monoclinic Sc4Cu2Ga5 (P2/m) by r²SCAN -> cell volume per atom 17.5 Å^3/atom
Ca8Al3 (P-1) by r²SCAN -> second-order elastic constant C24 0.0 GPa, second-order elastic constant C25 1.7 GPa, second-order elastic constant C26 -0.3 GPa, second-order elastic constant C34 0.3 GPa, second-order elastic constant C35 -0.9 GPa, second-order elastic constant C36 -0.5 GPa
hexagonal BaZrZn4 (P6/mmm) by r²SCAN -> reflectivity at 450 nm 51 %, reflectivity at 550 nm 52 %, reflectivity at 633 nm 53 %, reflectivity at 650 nm 53 %
Fe6NiP4 (P-6m2) by r²SCAN -> log-log slope of magnetic moment versus volume 2.21, bulk modulus 143 GPa
Ca2Pt2InSn3 (Cm) by r²SCAN -> enthalpy of formation -0.79 eV/atom
TiWMn2 (Fm-3m) by r²SCAN -> position of the reflectivity dip 450 nm, reflectance R(λ_dip) 60 %
TlSbSe2 (P21/m) by r²SCAN+rVV10 -> Bader volume averaged over Tl sites 28.4 Å^3, Bader volume averaged over Sb sites 23.6 Å^3, Bader volume averaged over Se sites 30.1 Å^3
rhombohedral Mn2Ni3Ge (R-3m) by r²SCAN -> shear modulus 89.1 GPa, elastic modulus 224 GPa, Poisson's ratio ν 0.26, ρ_calc 7.92 g/cm3, bulk modulus 153 GPa, universal anisotropy index A^U 0.14
litidionite (KNaCuSi4O10) by HSE06 -> calculated band-gap energy 4.51 eV
monoclinic Pd2Cu2Ag7 (C2/m) by r²SCAN -> ρλ figure of merit along the worst transport axis 13.6 ×10⁻¹⁶ Ω m²
rhombohedral NaTl3MnCl6 (R-3c) by r²SCAN+U+rVV10 -> Bader volume averaged over Na sites 9.5 Å^3, Bader volume averaged over Tl sites 30.4 Å^3, Bader volume averaged over Mn sites 11.2 Å^3, Bader volume averaged over Cl sites 30.2 Å^3
monoclinic CASN (CaAlSiN3) (P21) by r²SCAN -> hole effective mass at 4° from the normal to the ab plane 1.1 mₑ, effective mass of holes at 4° to the a-axis 3.4 mₑ, effective mass of holes in the b direction 4.4 mₑ
monoclinic Ni3Sb2Se2 (C2/m) by r²SCAN -> CIELAB lightness L* 81, a* (CIELAB colour) 0.00, b* (CIELAB color) 7, chroma C* 7
rhombohedral Li8TaNb7O24 (R3) by r²SCAN shifted to the HSE06 gap -> RI (long-wavelength limit) 2.16, high-frequency relative permittivity 4.65, n(589 nm) 2.22, static electronic birefringence 0.086, birefringence value (Δn) at λ = 589 nm 0.094, reciprocal dispersive power 26
tetragonal SmTbO2Br2 (P4mm) by r²SCAN+rVV10 -> effective mass of electrons 0.64 mₑ
Y2Sn3Sb (I41/amd) by r²SCAN -> real part ε1 of the complex permittivity for 633 nm light -2.6, imaginary part of the dielectric constant at a wavelength of 633 nm 17
monoclinic Sc3Zr2Fe2 (C2/m) by r²SCAN -> cell volume per atom 20.1 Å^3/atom
cubic Nb3Fe (Pm-3n) by r²SCAN -> principal EFG component Vzz at the Nb site 14.7 ×10²¹ V/m², Nb-site field-gradient asymmetry parameter 0.07, absolute value of the nuclear quadrupole coupling constant of niobium 114 MHz, highest-frequency Nb NQR line 19.0 MHz, principal EFG component Vzz at the Fe site 0.00 ×10²¹ V/m²
tetragonal BaMg2Pb2 (P4/nmm) by r²SCAN -> interband contribution to ε2 at 0.5 eV 12, interband contribution to ε2 at 0.75 eV 7.9, interband contribution to ε2 at 1 eV 6.2, interband contribution to ε2 at 1.25 eV 8.9, interband contribution to ε2 at 1.5 eV 14, interband contribution to ε2 at 2 eV 18
Ba3Ge4P6 (P21/m) by r²SCAN+rVV10 -> bulk modulus 52 GPa
orthorhombic Sc2Ag (Cmcm) by r²SCAN -> ρ_calc 5.09 g/cm3
K2ZnGeO4 (Pca21) by HSE06 -> calculated minimum direct energy gap 4.86 eV, calculated Eg (with SOC) 4.82 eV
orthorhombic YIrAl (Pnma) by r²SCAN -> CIELAB lightness L* 75, a* (CIELAB colour) 4, b* (CIELAB color) -6, chroma C* 7
tetragonal AgMgSe2 (P4/mmm) by r²SCAN -> bulk modulus 73 GPa